With LAK on r²SCAN geometries, we obtain for an O atom (bonded to 1 In and 2 Ga; 3.25 Å from the defect) at an O vacancy (charge +2; the missing O was bonded to 1 Ga and 2 Zn; nearest metals Zn at 2.2 Å, Zn at 2.4 Å, Ga at 2.5 Å, Ga at 2.7 Å and Ga at 2.7 Å) in a-InGaZnO$_{4}$ model prepared by cooling at 270 K/ps (remark: such values missed their lab check; a learned potential made the glass; includes a lasting rearrangement of the glass) a ¹⁷O quadrupole coupling C_Q (eQV_zz/h) of 3.66 MHz.